1. ligand exchange [TaO(OH)$_{3}$(H$_{2}$O)$_{2}$] + C$_{6}$H$_{6}$O$_{3}$ → [Ta(C$_{6}$H$_{5}$O$_{3}$)(OH)$_{4}$] + 2 H$_{2}$O in water, ligand, in any protonation state: maltolate: r2SCAN-D4/SMD//B3LYP-D4 with 12 explicit outer waters (remark: not checked against measurements, and ωB97M-V/SMD's mean absolute error on binding constants is 2.5 log units) decimal logarithm of the equilibrium constant K at 25 °C 7.4
2. MoOCl on the Si-terminated (110) surface of Mo$_{3}$Si precovered with 8.9 O/nm², 1.35 nm² cell: rev-vdW-DF2 (remark: this method missed its lab check on clean surfaces; the surface itself rearranges; the layer rearranges into a higher form than its reference, and a lower one may exist; the layer has a lower arrangement that the search missed) adsorption energy, with more negative values meaning stronger binding -4.96 eV, adsorption energy penalty vs. the clean surface (positive = weaker binding) 0.25 eV